Computed values

compound	system	functional	remark	intrinsic coercive field from the path's steepest slope (forward) [MV/cm]	intrinsic coercive field from the path's steepest slope (backward) [MV/cm]
polar orthorhombic (space group No. 29, Pca2_1) HfO$_{2}$ containing V on 12.5% of cation sites and compensating cation-site vacancies on 3.12% of cation sites	stress-free, one quasi-random Hf27V4O64 cell, uniform polarization reversal with the polar and spacer layers swapping roles	DFT (r2SCAN)	the same calculation in r2SCAN+rVV10 missed its lab check; real films switch at far lower fields	8.9	7.4
cation-codoped polar orthorhombic ZrO$_{2}$ containing Y (6.25% of cation sites) and Ta (6.25% of cation sites)	(001) film at -2% biaxial strain, one quasi-random Zr28Y2Ta2O64 cell, uniform polarization reversal with the polar and spacer layers swapping roles	DFT-LDA	the same calculation in r2SCAN+rVV10 missed its lab check; real films switch at far lower fields	9.2	10.0